[r²SCAN+rVV10] CaBe2N2 (I4/mcm): crystallographic density Dx = 2.75 g/cm3, formation energy ΔEcp relative to the most competing phases = -91 meV/atom, cohesive energy per atom = 5.23 eV/atom
[r²SCAN+rVV10] Pb3O2(SO4) (P21/m): crystallographic density Dx = 7.77 g/cm3, formation energy ΔEcp relative to the most competing phases = 4 meV/atom, cohesive energy per atom = 4.45 eV/atom [experimental value: density 7.7 g/cm³ (α, measured density)]
[r2SCAN] Al4Cd2Nb3Zr5 (Pmm2, #25): crystallographic density Dx = 6.63 g/cm3, formation energy ΔEcp relative to the most competing phases = 50 meV/atom, cohesive energy per atom = 4.90 eV/atom, total DOS at the Fermi energy = 0.46 per eV per atom
[r²SCAN+rVV10] barium ditelluride (I4/mcm, #140): crystallographic density Dx = 5.63 g/cm3, cohesive energy per atom = 3.84 eV/atom
[PBE] AlGaFe6 (P4/mmm, #123): crystallographic density Dx = 7.35 g/cm3, formation energy ΔEcp relative to the most competing phases = 0 meV/atom, cohesive energy per atom = 4.60 eV/atom, total DOS at the Fermi energy = 0.39 per eV per atom
[r²SCAN+rVV10] Ag2K2GeSe4 (Fddd, #70): crystallographic density Dx = 4.63 g/cm3, formation energy ΔEcp relative to the most competing phases = -12 meV/atom, cohesive energy per atom = 3.29 eV/atom [experimental value: Ag2K2GeSe4 (orthorhombic): density 4.56 g/cm³ (X-ray density)]
[PBE] TbMg5 (P6/mmm), no spin: crystallographic density Dx = 3.13 g/cm3, total DOS at the Fermi energy = 0.61 per eV per atom
[r²SCAN+U+rVV10] MoCsCl4 (C2/m, #12): crystallographic density Dx = 3.72 g/cm3, formation energy ΔEcp relative to the most competing phases = 96 meV/atom
[r²SCAN+U] GaSc2FeO6 (P-6m2, #187): crystallographic density Dx = 4.64 g/cm3, formation energy ΔEcp relative to the most competing phases = 23 meV/atom
[r²SCAN+rVV10] CuZrSiP (P4/nmm, #129): crystallographic density Dx = 5.88 g/cm3, formation energy ΔEcp relative to the most competing phases = 7 meV/atom, cohesive energy per atom = 5.43 eV/atom, total DOS at the Fermi energy = 0.14 per eV per atom
[PBE] Gd2ZnS4 (Fd-3m): crystallographic density Dx = 4.91 g/cm3, formation energy ΔEcp relative to the most competing phases = 74 meV/atom, cohesive energy per atom = 4.62 eV/atom
[r²SCAN+rVV10] BaS·6H2O (Pmm2): crystallographic density Dx = 2.66 g/cm3, formation energy ΔEcp relative to the most competing phases = 36 meV/atom, cohesive energy per atom = 3.70 eV/atom
[PBE] LuSrCsCl6 (R3, #146): crystallographic density Dx = 3.09 g/cm3, formation energy ΔEcp relative to the most competing phases = 34 meV/atom, cohesive energy per atom = 3.99 eV/atom
[PBE] CoFeSb4 (C2/m, #12): crystallographic density Dx = 8.13 g/cm3, formation energy ΔEcp relative to the most competing phases = 35 meV/atom, cohesive energy per atom = 3.54 eV/atom, total DOS at the Fermi energy = 0.615 per eV per atom
[r2SCAN] VScSr2O6 (I4/m, #87): crystallographic density Dx = 5.00 g/cm3, formation energy ΔEcp relative to the most competing phases = 63 meV/atom, cohesive energy per atom = 6.18 eV/atom
[r2SCAN] AuCuPd4Eu2 (P4/mmm, #123): crystallographic density Dx = 11.42 g/cm3, formation energy ΔEcp relative to the most competing phases = 104 meV/atom, cohesive energy per atom = 4.03 eV/atom, total DOS at the Fermi energy = 1.21 per eV per atom
[r²SCAN+rVV10] AlHf3N (Cmcm, #63): crystallographic density Dx = 11.61 g/cm3, formation energy ΔEcp relative to the most competing phases = -33 meV/atom, cohesive energy per atom = 6.80 eV/atom, total DOS at the Fermi energy = 0.46 per eV per atom [experimental value: AlHf3N (phase not stated): density 11.2 g/cm³ (ceramic)]
[PBE] PdNiTl2F6 (Fm-3m, #225): crystallographic density Dx = 7.45 g/cm3, formation energy ΔEcp relative to the most competing phases = 3 meV/atom, cohesive energy per atom = 3.53 eV/atom
[r2SCAN] Sn4OsNa (I4/mcm, #140): crystallographic density Dx = 8.39 g/cm3, cohesive energy per atom = 3.70 eV/atom, total DOS at the Fermi energy = 0.38 per eV per atom
[PBE] Li6BeSi2 (R-3m): crystallographic density Dx = 1.27 g/cm3, formation energy ΔEcp relative to the most competing phases = 57 meV/atom, cohesive energy per atom = 2.68 eV/atom, total DOS at the Fermi energy = 0.26 per eV per atom
[r²SCAN+rVV10] CuLa2CsSe4 (Cmcm, #63): crystallographic density Dx = 5.48 g/cm3, formation energy ΔEcp relative to the most competing phases = -13 meV/atom, cohesive energy per atom = 4.86 eV/atom
[PBE] VThN3 (Pnma, #62): crystallographic density Dx = 9.25 g/cm3, formation energy ΔEcp relative to the most competing phases = -7 meV/atom, cohesive energy per atom = 6.71 eV/atom, total DOS at the Fermi energy = 0.11 per eV per atom
[r2SCAN] V2Re (P-3m1): crystallographic density Dx = 11.73 g/cm3, cohesive energy per atom = 6.00 eV/atom, total DOS at the Fermi energy = 0.54 per eV per atom
[r²SCAN+U] MoMnSr2O6 (P2_1/c, #14): crystallographic density Dx = 5.46 g/cm3, formation energy ΔEcp relative to the most competing phases = -14 meV/atom [experimental value: MoMnSr2O6 ((NH4)3FeF6 type, Fm-3m): density 5.516 g/cm³ (X-ray density)]
[r²SCAN+D4] HfGeTe4 (Cmc2_1, #36): crystallographic density Dx = 7.00 g/cm3, formation energy ΔEcp relative to the most competing phases = -17 meV/atom [experimental value: density 7.35 g/cm³ (orthorhombic, 113 K, X-ray density)]
[r²SCAN+rVV10] Ba4Co2S4I5 (I4/m): crystallographic density Dx = 4.94 g/cm3, formation energy ΔEcp relative to the most competing phases = -2 meV/atom, cohesive energy per atom = 4.27 eV/atom
[PBE] TaCsSe3 (P6_3mc, #186): crystallographic density Dx = 5.59 g/cm3, formation energy ΔEcp relative to the most competing phases = 8 meV/atom, cohesive energy per atom = 4.34 eV/atom
[r2SCAN] Be3Fe (P3m1, #156): crystallographic density Dx = 4.05 g/cm3, formation energy ΔEcp relative to the most competing phases = 33 meV/atom, cohesive energy per atom = 4.16 eV/atom, total DOS at the Fermi energy = 0.43 per eV per atom
[PBE] YCsO2 (R-3m, #166): crystallographic density Dx = 5.60 g/cm3, formation energy ΔEcp relative to the most competing phases = -6 meV/atom, cohesive energy per atom = 5.40 eV/atom
[r2SCAN] BeZnCuSe3 (Cc, #9): crystallographic density Dx = 5.21 g/cm3, formation energy ΔEcp relative to the most competing phases = 51 meV/atom, cohesive energy per atom = 3.40 eV/atom, total DOS at the Fermi energy = 0.44 per eV per atom
[r²SCAN+U] MoCrF6 (R-3, #148): crystallographic density Dx = 4.23 g/cm3
[r2SCAN] Ni2GdS (Pnma, #62): crystallographic density Dx = 7.84 g/cm3, formation energy ΔEcp relative to the most competing phases = 448 meV/atom, cohesive energy per atom = 4.76 eV/atom, total DOS at the Fermi energy = 0.57 per eV per atom